Simulation summary

| Crystal | Space group | System | Theory | Computed energy gap [eV] | expt. |
|---|---|---|---|---|---|
| rhombohedral ScGaAl2O6 | R3 | R3 ordering, 75% unlike pairs | DFT-PBE | 4.77 | - |
| Ba4Nb2O9 | P63/m | +1.6% biaxial strain in the (0001) plane | PBE0 | 5.93 | - |
| orthorhombic PbGeO3 | Cmcm | - | PBE+D3(BJ) | 1.61 | PbGeO3 (phase not stated): optical gap 3.94 eV (powder, nanostructure, flower-like microstructures of nanorods 100-300 nm wide, optical absorption edge) |
| tetragonal ZrCuSi2 | P4/nmm | -3% (001) biaxial strain | AM05 | 0.00 | - |